Calculated properties

* ordered ZrS₀.₂₅Se₁.₇₅, two-dimensional (2D) nanosheet: HSE06@PBE calculated energy band gap 1.41 eV
* ferruccite (NaBF4) (Cmcm): HSE06@PBE calculated energy band gap 10.35 eV
* ordered AlP₀.₂₅As₀.₇₅ (Pmm2, #25), (001) in-plane biaxial strain of +2%: GW (G0W0 from PBE) calculated energy band gap 1.81 eV
* In₃PdNi₂ (Cmmm, #65), (001) in-plane biaxial strain of +1%: BLYP calculated energy band gap 0.00 eV
* scandium nitride (Fm3̄m, #225), at the lattice parameters of InN: GGA-PBEsol (remark: doubtful: the gap is so narrow that the bands may be crossed or inverted) calculated energy band gap 0.05 eV [observed: unstrained ScN (Fm-3m): band gap = 0.9 eV]
* wurtzite MgSe (P63mc): vdW-DF-cx calculated energy band gap 2.62 eV [observed: MgSe (zincblende, F-43m): band gap = 4.0 eV]
* ordered Cd₀.₂Hg₀.₈S (P3m1, #156): GGA-PBEsol calculated energy band gap 0.00 eV
* GeNbCSn (Pmm2, #25): r2SCAN+rVV10 calculated energy band gap 0.00 eV
* cesium scandium molybdate (P3̄m1, #164): GGA-PBE calculated energy band gap 3.62 eV
* h-boron nitride (P6₃/mmc, #194), under 0.5 GPa: GW (G0W0 from PBE) calculated energy band gap 4.83 eV [observed: BN (hexagonal, P63/mmc) at ambient pressure: band gap = 5.8 eV (298 K)]
* InLiCs₂Cl₆ (P4/mmm, #123), (001) in-plane biaxial strain of +1.6%: HSE06@PBE calculated energy band gap 2.35 eV
* GaInO₃ (R3m, #160): HSE06@PBE calculated energy band gap 3.00 eV [observed: GaInO3 (β-Ga2O3 type, C2/m): band gap = 3.3 eV (approximate)]
* ScFeO₃ (R32, #155), at the lattice parameters of FeGaO₃: AM05 calculated energy band gap 0.66 eV
* Sn₂TlCuP₄ (I4̄, #82): GGA-PBEsol calculated energy band gap 0.00 eV
* ZrNb₂N₃ (P2/m, #10): GGA-PBEsol calculated energy band gap 0.00 eV
* ordered Sc₂FeIn₀.₅Al₀.₅ (Pmmm, #47): LAK calculated energy band gap 0.00 eV